Simulation summary

[DFT (r2SCAN)] ordered ZrScIn0.5Ga0.5 [P-6m2] (remark: doubtful): DOS within ~0.4 eV of EF = 1.290 states/eV per atom
[DFT (r2SCAN)] bct tin [I4/mmm] (remark: doubtful: the k-mesh, or the interpolation on it, may be too coarse): DOS within ~0.4 eV of EF = 0.629 states/eV per atom
[vdW-DF] CsMn2P2 [I4/mmm], neutral phosphorus vacancy, 25 atoms per supercell: DOS within ~0.4 eV of EF = 0.660 states/eV per atom, electron spin polarization in an energy window around EF = -52.92 %, net spin magnetic moment per cell = 19.86 μ_B, maximum atom-resolved spin moment = 2.588 μ_B
[DFT-PBEsol] ordered In0.8Ga0.2Sb0.8P0.2 [Imm2]: DOS within ~0.4 eV of EF = 0.074 states/eV per atom, mixing enthalpy with respect to Imm2 In4GaP5 and Imm2 In4GaSb5 = 35.77 meV per atom
[DFT-PBEsol] CsCl-type MgSc: DOS within ~0.4 eV of EF = 1.114 states/eV per atom
[DFT-PBE] ordered In0.5Ga0.5As0.5Sb0.5 [R3m], neutral interstitial antimony, 28 atoms per supercell: DOS within ~0.4 eV of EF = 0.147 states/eV per atom
[DFT-PBEsol] NbSnS4, sheet: DOS within ~0.4 eV of EF = 0.342 states/eV per atom, average two-dimensional elastic modulus E2D = 65.54 N/m
[DFT-PBEsol] CSi2 [P3m1], neutral interstitial oxygen, 24 atoms per supercell (remark: doubtful: the cells may differ in a second way, such as a distortion that only some of them made, so their differences needn't come from the stated change): DOS within ~0.4 eV of EF = 0.165 states/eV per atom